DFT results

r2SCAN+rVV10 run on amorphous germanium-tellurium-selenium (15 at.% Ge, 40 at.% Te and 45 at.% Se) (remark: a learned potential made the glass) finished: density = 4.897 g/cm³, Young's modulus = 16.0 GPa, mean coordination = 2.38, mean bond length = 2.535 Å, formation energy = -0.0291 eV/atom
r2SCAN+rVV10 run on amorphous Al₂₄.₃Zr₁₇.₆O₃₀.₈N₂₇.₃ (remark: a learned potential made the glass) finished: density = 4.338 g/cm³, Young's modulus = 165 GPa, mean coordination of the cations = 4.93, mean bond length = 2.005 Å, formation energy = -2.44 eV/atom
a learned potential run on amorphous Si67Mg33 oxide finished: density = 2.438 g/cm³, number density = 73.20 atoms/nm³, mean coordination of the cations = 4.214
r2SCAN+rVV10 run on amorphous Si-Mg-Al-Zn-O (cation ratio Si:Mg:Al:Zn = 54:19:15:12) (remark: a learned potential made the glass) finished: density = 2.894 g/cm³, Young's modulus = 84.0 GPa, mean coordination of the cations = 4.17, mean bond length = 1.778 Å, formation energy = -2.87 eV/atom
r2SCAN+rVV10 run on amorphous Si-B-Ti-O (cation ratio Si:B:Ti = 55:24:21) (remark: a learned potential made the glass) finished: density = 2.365 g/cm³, Young's modulus = 51.1 GPa, mean coordination of the cations = 3.84, mean bond length = 1.621 Å, formation energy = -2.92 eV/atom
r2SCAN+rVV10 run on amorphous IGZO (Zn:In:Ga = 37:34:29) (remark: a learned potential made the glass) finished: density = 5.959 g/cm³, Young's modulus = 103 GPa, mean coordination of the cations = 4.78, mean bond length = 2.027 Å, formation energy = -1.76 eV/atom
DFT (r2SCAN) run on amorphous cobalt-tungsten-boron (61 at.% Co, 5 at.% W and 34 at.% B) (remark: a learned potential made the glass) finished: density = 8.871 g/cm³, mean coordination = 11.9, mean bond length = 2.345 Å, formation energy = -0.0206 eV/atom
r2SCAN+rVV10 run on amorphous Al₁₆.₈Ca₁₅.₉Si₁₀.₃O₄₇.₃N₉.₇ (remark: a learned potential made the glass) finished: density = 2.938 g/cm³, Young's modulus = 103 GPa, mean coordination of the cations = 4.83, mean bond length = 2.054 Å, formation energy = -2.90 eV/atom
DFT (r2SCAN) run on amorphous nickel-cobalt-boron (46 at.% Ni, 38 at.% Co and 16 at.% B) (remark: a learned potential made the glass) finished: density = 8.496 g/cm³, mean coordination = 12.2, mean bond length = 2.407 Å, formation energy = 0.0317 eV/atom
r2SCAN+rVV10 run on amorphous gallium-germanium-tellurium-sulfur (20 at.% Ga, 37 at.% Ge, 13 at.% Te and 30 at.% S) (remark: a learned potential made the glass) finished: density = 4.482 g/cm³, Young's modulus = 46.1 GPa, mean coordination = 3.34, mean bond length = 2.458 Å, formation energy = -0.222 eV/atom
r2SCAN+rVV10 run on amorphous Al58Hf23Ti19 oxide (remark: a learned potential made the glass) finished: density = 5.176 g/cm³, Young's modulus = 154 GPa, mean coordination of the cations = 5.34, mean bond length = 1.928 Å, formation energy = -3.35 eV/atom
r2SCAN+rVV10 run on amorphous silicon-antimony-tellurium-selenium (8 at.% Si, 11 at.% Sb, 70 at.% Te and 11 at.% Se) (remark: a learned potential made the glass) finished: density = 5.355 g/cm³, Young's modulus = 19.0 GPa, mean coordination = 2.45, mean bond length = 2.731 Å, formation energy = 0.00886 eV/atom
r2SCAN+rVV10 run on amorphous Zn/Al-doped In₂O₃ (11 cation % Zn and 10 cation % Al) (remark: a learned potential made the glass) finished: density = 6.510 g/cm³, Young's modulus = 108 GPa, mean coordination of the cations = 5.34, mean bond length = 2.112 Å, formation energy = -1.90 eV/atom
r2SCAN+rVV10 run on amorphous (Al₀.₇₆B₀.₂₄)₂O₃ (remark: a learned potential made the glass) finished: density = 2.896 g/cm³, Young's modulus = 135 GPa, mean coordination of the cations = 4.24, mean bond length = 1.735 Å, formation energy = -3.04 eV/atom
r2SCAN+rVV10 run on amorphous La-Ti-Hf-O (cation ratio La:Ti:Hf = 38:33:29) (remark: a learned potential made the glass) finished: density = 6.440 g/cm³, Young's modulus = 105 GPa, mean coordination of the cations = 6.38, mean bond length = 2.235 Å, formation energy = -3.64 eV/atom
r2SCAN+rVV10 run on amorphous Si-Zn-O (cation ratio Si:Zn = 71:29) (remark: a learned potential made the glass) finished: density = 2.865 g/cm³, Young's modulus = 63.6 GPa, mean coordination of the cations = 3.96, mean bond length = 1.721 Å, formation energy = -2.63 eV/atom
a learned potential run on amorphous Sb17Se83 finished: density = 4.635 g/cm³, number density = 32.37 atoms/nm³
r2SCAN+rVV10 run on amorphous In-Zn-Ga-Sn-O (cation ratio In:Zn:Ga:Sn = 51:31:9:9) (remark: a learned potential made the glass) finished: density = 6.423 g/cm³, Young's modulus = 114 GPa, mean coordination of the cations = 5.13, mean bond length = 2.087 Å, formation energy = -1.74 eV/atom
r2SCAN+rVV10 run on amorphous Hf-La-Sr-Si-O (cation ratio Hf:La:Sr:Si = 57:23:11:9) (remark: a learned potential made the glass) finished: density = 7.467 g/cm³, Young's modulus = 102 GPa, mean coordination of the cations = 6.31, mean bond length = 2.242 Å, formation energy = -3.65 eV/atom
r2SCAN+rVV10 run on amorphous (Hf₀.₄₂Zr₀.₃₆Ti₀.₂₂)O₂ (remark: a learned potential made the glass) finished: density = 6.954 g/cm³, Young's modulus = 133 GPa, mean coordination of the cations = 6.39, mean bond length = 2.089 Å, formation energy = -3.61 eV/atom
a learned potential run on amorphous Al-doped SiO₂ (20 cation % Al) finished: density = 2.248 g/cm³, number density = 67.38 atoms/nm³, mean coordination of the cations = 4.016
r2SCAN+rVV10 run on amorphous Y71Ta29 oxide (remark: a learned potential made the glass) finished: density = 6.316 g/cm³, Young's modulus = 103 GPa, mean coordination of the cations = 6.42, mean bond length = 2.223 Å, formation energy = -3.62 eV/atom
r2SCAN+rVV10 run on amorphous Ge8Te75S17 (remark: a learned potential made the glass) finished: density = 5.120 g/cm³, Young's modulus = 18.0 GPa, mean coordination = 2.34, mean bond length = 2.666 Å, formation energy = 0.0394 eV/atom
r2SCAN+rVV10 run on amorphous Pb-doped HfO₂ (7 cation % Pb) (remark: a learned potential made the glass) finished: density = 9.443 g/cm³, Young's modulus = 149 GPa, mean coordination of the cations = 6.41, mean bond length = 2.138 Å, formation energy = -3.61 eV/atom
r2SCAN+rVV10 run on amorphous Zr-Ti-Ta-Si-O (cation ratio Zr:Ti:Ta:Si = 50:21:19:10) (remark: a learned potential made the glass) finished: density = 5.342 g/cm³, Young's modulus = 109 GPa, mean coordination of the cations = 5.90, mean bond length = 2.027 Å, formation energy = -3.38 eV/atom
r2SCAN+rVV10 run on amorphous In-Si-Sn-O (cation ratio In:Si:Sn = 75:14:11) (remark: a learned potential made the glass) finished: density = 6.396 g/cm³, Young's modulus = 100 GPa, mean coordination of the cations = 5.49, mean bond length = 2.100 Å, formation energy = -1.96 eV/atom
r2SCAN+rVV10 run on amorphous (Si₀.₉₁Zr₀.₀₉)O₂ (remark: a learned potential made the glass) finished: density = 2.441 g/cm³, Young's modulus = 67.6 GPa, mean coordination of the cations = 4.12, mean bond length = 1.667 Å, formation energy = -3.02 eV/atom
DFT (r2SCAN) run on amorphous Co78Hf13B9 (remark: a learned potential made the glass) finished: density = 9.991 g/cm³, mean coordination = 12.2, mean bond length = 2.542 Å, formation energy = -0.0308 eV/atom
a learned potential run on amorphous Si68Y18Al14 oxide finished: density = 2.790 g/cm³, number density = 69.86 atoms/nm³, mean coordination of the cations = 4.434
r2SCAN+rVV10 run on amorphous In37Sn26Zn19Al18 oxide (remark: a learned potential made the glass) finished: density = 6.102 g/cm³, Young's modulus = 118 GPa, mean coordination of the cations = 5.28, mean bond length = 2.053 Å, formation energy = -1.99 eV/atom
r2SCAN+rVV10 run on amorphous Zn46In26Ge16Ga12 oxide (remark: a learned potential made the glass) finished: density = 5.846 g/cm³, Young's modulus = 101 GPa, mean coordination of the cations = 4.72, mean bond length = 2.007 Å, formation energy = -1.73 eV/atom
r2SCAN+rVV10 run on amorphous germanium-arsenic-sulfur (31 at.% Ge, 31 at.% As and 38 at.% S) (remark: a learned potential made the glass) finished: density = 3.844 g/cm³, Young's modulus = 31.3 GPa, mean coordination = 2.91, mean bond length = 2.366 Å, formation energy = -0.0951 eV/atom